{"formula": "La3YBi2Sb2", "sg": "Cmmm", "xc": "LAK", "remark": "doubtful: it includes the strain energy of another functional's geometry", "La3YSb4–La3YBi4 mixing energy (Cmmm endmembers as reference) [meV/atom]": 6.110}